transition-state theory on HSE06-D3(BJ)//r2SCAN+rVV10 run on non-crystalline SiO2 with 4.1 surface OH groups per square nanometer, MoCl5 adsorbed on a full inhibitor layer of CF3COOH (bound by CF3COOH + OH* → C2O2F3* + H2O; 3.4 per nm²), less one molecule per cell,, 1.45 nm² cell, gas at 10 Pa (remark: not checked against measurements; one patch of a glass that a learned potential made; the slab has a lower form; with estimated vibrations) finished: log10 of the equilibrium fractional coverage by the intact molecule, ignoring reactions (400 °C) = -7.7
transition-state theory on r2SCAN+rVV10 run on clean W(110), (cyclopentadienyl)tris(dimethylamido)hafnium adsorbed on a full inhibitor layer of benzotriazole (bound by benzotriazole → C6H5N3*; 2.0 per nm²), less one molecule per cell,, 1.48 nm² cell, gas at 10 Pa (remark: not checked against measurements; with estimated vibrations) finished: log10 of the equilibrium fractional coverage by the intact molecule, ignoring reactions (250 °C) = 0.0
transition-state theory on rev-vdW-DF2//r2SCAN+rVV10 run on non-crystalline Al2O3 with 7.2 surface OH groups per square nanometer, trimethylaluminium adsorbed on a full inhibitor layer of (dimethylamino)trimethylsilane (bound by SiMe3(NMe2) + H* → SiC3H9* + C2H7N; 2.7 per nm²), 1.11 nm² cell, gas at 10 Pa (remark: not checked against measurements; one patch of a glass that a learned potential made; the slab has a lower form; with estimated vibrations) finished: log10 of the equilibrium fractional coverage by the intact molecule, ignoring reactions (250 °C) = -9.2
transition-state theory on optB88-vdW//r2SCAN+rVV10 run on TiN (100), bare, RuO4 adsorbed on a full inhibitor layer of pyrrole (bound by pyrrole → C4H4N* + ½ H2; 3.9 per nm²), 1.78 nm² cell, gas at 10 Pa (remark: not checked against measurements; the inhibitors move aside, over an unknown barrier; with estimated vibrations) finished: log10 of the equilibrium fractional coverage by the intact molecule, ignoring reactions (250 °C) = 0.0
transition-state theory on ωB97M-V//r2SCAN+rVV10 run on a-Si3N4 surface bearing 4.3 NH2 groups and 4.3 NH groups per nm², 1,3-diisopropylimidazol-2-ylidene adsorbed, 2.33 nm² cell, gas at 10 Pa (remark: not checked against measurements; one patch of a glass that a learned potential made; the slab has a lower form) finished: log10 of the equilibrium fractional coverage by the intact molecule, ignoring reactions (250 °C) = -3.2
transition-state theory on optB88-vdW//r2SCAN+rVV10 run on clean Cu(111), isopropoxodimethylaluminium adsorbed on a full inhibitor layer of acetic acid (bound by AcOH → C2H3O2* + ½ H2; 6.7 per nm²), less one molecule per cell,, 1.48 nm² cell, gas at 10 Pa (remark: not checked against measurements; with estimated vibrations) finished: log10 of the equilibrium fractional coverage by the intact molecule, ignoring reactions (250 °C) = -2.8
transition-state theory on optB88-vdW//r2SCAN+rVV10 run on clean Ru(0001), tetrakis(dimethylamido)hafnium adsorbed on a full inhibitor layer of HCOOH (bound by HCOOH → CHO2* + ½ H2; 7.6 per nm²), less one molecule per cell,, 1.57 nm² cell, gas at 10 Pa (remark: not checked against measurements; with estimated vibrations) finished: log10 of the equilibrium fractional coverage by the intact molecule, ignoring reactions (250 °C) = -5.6